Q: What does HSE06 on r²SCAN geometries give for an O atom (bonded to 1 Ga and 3 Zn; 2.98 Å from the defect) at an O vacancy (charge +2; the missing O was bonded to 1 In and 3 Zn; nearest metals Zn at 1.8 Å, Zn at 2.0 Å, Zn at 2.2 Å, In at 2.4 Å and Ga at 3.5 Å) in a-InGaZnO (In:Ga:Zn = 1:1:4) (remark: such values missed their lab check; a learned potential made the glass)?
A: The NQCC C_Q for ¹⁷O is -2.42 MHz.